{"compound": "unmodified RuO2 (110) surface", "system": "ordered monolayer of the thiol C8H18S (R-SH → RS* + H*, R = octyl, H* on a surface anion), 2.55 molecules per nm², 1 per cell", "method": "BEEF-vdW on rev-vdW-DF2 geometries", "remark": "this kind of calculation missed its lab check; r2SCAN+rVV10's magnetism here may be an artefact; such changes were mostly too negative; without spin, though the layer may be magnetic", "overlayer-induced change in work function ΔW [eV]": -0.75}
{"compound": "(101)-oriented alpha-cristobalite SiO2 with 4.9 Q3 Si-OH surface sites per nm²", "system": "band of the bend of CH bonded to two C and Ru (mixed with the C-C stretch of CH bonded to two C and Ru; the highest in wavenumber of 3 such; 2 modes per cell) at the reacting site before the step O-Ru(EtCp)* + N2H4 → O-Ru(NHNH2)* + EtCpH (earlier: Ru(EtCp)(dmpd) binds at O-H and loses dmpd as Hdmpd; dmpd = 2,4-dimethylpentadienyl), 1.6 nm² cell", "method": "rev-vdW-DF2", "remark": "not checked against measurements", "integrated IR absorption intensity per cell, polarised along the surface normal [km/mol]": 1.1}
{"compound": "amorphous In-Ga-Zn oxide (In:Ga:Zn = 1:2:1)", "system": "In atom (bonded to 5 O at 2.02 to 2.25 Å), defect-free, quenched sample 6", "method": "LAK on r2SCAN geometries", "remark": "such values missed their lab check, which had only other elements; a learned potential made the glass", "quadrupole coupling constant C_Q of ¹¹⁵In [MHz]": -232}
{"compound": "the reaction SiH3Cl* → SiH3* + Cl* on Si-terminated Mo3Si(110) precovered with 5.9 I per nm²", "system": "1.35 nm² cell", "method": "rev-vdW-DF2", "remark": "this method missed its lab check on clean surfaces' barriers; an adsorbed state may be short-lived", "ETS − E(separately adsorbed products) [eV]": 0.26}
{"compound": "cubic ZnS (F-43m) with Al/(Al+Zn) = 6.25% (1.6×10²¹ cm⁻³)", "system": "periodic array of neutral dopants, at the undoped r2SCAN lattice, no spin-orbit coupling", "method": "HSE06 on r2SCAN geometries", "remark": "not checked against measurements; the Fermi level is uncertain; the sampled k-points may miss some valleys", "EF − E_CBM [eV]": 1.251}
{"compound": "initially bare monoclinic HfO2(-111), then modified (added HCl: 10.7 per nm²)", "system": "recoil ejection of HCl from the surface, kick along the outward normal to the group HCl as a whole, which has no covalent bonds to the surface and whose Cl lies 2.95 Å below the highest atom, 1.31 nm² cell at 0 K, one trajectory after a recoil of 0.4301 eV", "method": "r2SCAN molecular dynamics", "remark": "may be off, as the trajectory didn't conserve energy well", "vertical displacement of HCl at 292.3 fs [Å]": 3.5, "vertical displacement of HCl at 347.8 fs [Å]": 4.01, "vertical displacement of HCl at 406.3 fs [Å]": 4.51}
{"compound": "H-terminated Si(100)-(2×1) (one H per dimer atom)", "system": "C atom (in C6H18N3Zr; bonded to 3 H and N; one of 6 alike) of the adsorbed product of the step Si-H* + Zr(NMe2)4 → Si-Zr(NMe2)3* + HNMe2, coverage 0.85 per nm²", "method": "r2SCAN ΔSCF on r2SCAN+rVV10 geometries", "remark": "not checked against measurements; the product may have lower forms", "C 1s core-level binding-energy shift relative to C bonded to 3 H and N in gaseous Zr(NMe2)4, averaged over 8 such atoms [eV]": 0.07, "initial-state part of the C 1s shift (relative to C bonded to 3 H and N in gaseous Zr(NMe2)4, a mean over 8 such atoms) [eV]": 1.06, "final-state contribution to the C 1s core-level binding-energy shift relative to C bonded to 3 H and N in gas-phase Zr(NMe2)4, averaged over 8 such atoms [eV]": -0.99}
{"compound": "Pt(cyclo-CH2CH2CHCHCH2CHCHCH)* → Pt* + cyclo-CH2CH2CHCHCH2CHCHCH* on Pt(111)", "method": "rev-vdW-DF2", "remark": "this method puts whole depositions too far uphill", "ΔE_rxn (species adsorbed separately) [eV]": 0.52}